Simulation summary

r²SCAN on HSE06 geometries predicts that Ti on Zr's site next to a vacancy of O in monoclinic ZrO2 [P21/c] (charge +1, spin 1/2, on the O site with 3 Zr at a mean 2.09 Å, about C1 symmetry, nucleus: Zr with 7 O at 2.07 to 2.31 Å, 3.34 Å from the atom with the most spin) (remark: hardly checked against measurements for such a metal; the isotropic part is numerically unsure by about 3 MHz; the isotropic part lacks core polarization; in a test radical the isotropic part was over 25% off the all-electron value) has an isotropic ⁹¹Zr hyperfine coupling a of -6.43 MHz.
DD-PBE0 on HSE06 geometries gives a gallium dopant on a hafnium site adjacent to a silicon dopant on a hafnium site in ordered Hf0.5Zr0.5O2 [Pc] (polar orthorhombic phase, Hf and Zr in alternate (001) planes, charge 0, spin 1/2, about C1 symmetry, nucleus: Zr with 7 O at 2.01 to 2.39 Å, 2.39 Å from the atom with the most spin) (remark: a lower, rearranged state exists; the isotropic part is numerically unsure by about 3 MHz; the isotropic part lacks core polarization) an isotropic ⁹¹Zr hyperfine coupling a of 3.16 MHz.